Within mBJ, Cd2HgSeTe2 (space group P3m1) is found to have a calculated direct band gap of 0.758 eV.